Computed values

Within HSE, HfNbS₃Te (P3m1) (+1.5% uniaxial strain parallel to [11̄00]) is found to have a calculated bandgap of 0.00 eV. zinc oxide (P6₃mc) was studied in GW (G0W0@PBE), where its calculated bandgap equals 1.83 eV. As measured, ZnO (phase not stated) has a band gap of 3.2 eV (probably optical gap). NaVN2 (Fd-3m) was studied in HSE03, where its calculated bandgap equals 1.12 eV. Within HSEsol, Al₃In₃P₂N₃Sb (Pmm2) is found to have a calculated bandgap of 0.00 eV.